Within LDA, CuAlSnSe4 (I-4) (-2% biaxial strain in the (001) plane) is found to have a lowest optical phonon frequency at Γ (imaginary shown as negative) of 67.09 cm^-1.